First-principles data

Na₃Ti₂VTe₆ (C2/m, #12)
functional: r²SCAN+rVV10
formation energy: -0.93 eV/atom

MgZr3 (P4/mmm)
functional: r2SCAN
formation energy: 0.02 eV/atom

CdNiCl₄ (C2/m, #12)
functional: r²SCAN+U+rVV10
formation energy: -1.17 eV/atom

CuGaW₂O₈ (C2/c, #15)
functional: r2SCAN
formation energy: -2.02 eV/atom